Simulation summary

Task: estimate the HSE06 on r²SCAN geometries result for an O atom (bonded to 2 In and 1 Zn; 3.30 Å from the defect) at an O vacancy (charge +2; the missing O was bonded to 2 In and 1 Zn; nearest metals In at 2.2 Å, Ga at 2.4 Å, Zn at 2.7 Å, Ga at 3.0 Å and In at 3.0 Å) in amorphous InGaZnO4 (remark: such values missed their lab check; a learned potential made the glass).
Answer: ¹⁷O quadrupolar coupling constant C_Q 3.27 MHz